crystal & system & method & remark & result \\
\hline
a-In–Ga–Zn–O with cation ratio In:Ga:Zn = 1:3:6 & O atom (bonded to 2 Ga and 1 Zn; 2.91 Å from the defect) at an O vacancy holding one H (charge -1; as H on metal; the missing O was bonded to 1 Ga and 3 Zn; nearest metals Zn at 1.5 Å, Ga at 1.7 Å, Zn at 2.0 Å, Zn at 2.3 Å and Ga at 3.5 Å) & r²SCAN & such values missed their lab check; a learned potential made the glass; metals trap two of the electrons, and in HSE06 such forms are almost never as stable as charge +1 & NQCC C_Q for ¹⁷O 6.00 MHz; asymmetry ηQ of the quadrupole coupling tensor 0.37 \\
vitreous Ga2O3 & one N2 molecule, at one cell's bottleneck, in a ring of 5 Ga and 5 O atoms, centred 1.68 Å from the nearest atom of the undisturbed glass, closest contact N to O 2.17 Å & transition-state theory on r2SCAN+rVV10 & not checked against measurements; a learned potential made the glass; for the intact gas, which may also react with the glass; a lower path may be missing; uncertain by an order of magnitude or more; a real film may be far more permeable & log_10 of the 25 °C dilute-gas permeability through that cell, expressed in mol s⁻¹ m⁻¹ Pa⁻¹ -90.0; log_10 of the 200 °C dilute-gas permeability through that cell, expressed in mol s⁻¹ m⁻¹ Pa⁻¹ -62.6; log_10 of the 400 °C dilute-gas permeability through that cell, expressed in mol s⁻¹ m⁻¹ Pa⁻¹ -48.7 \\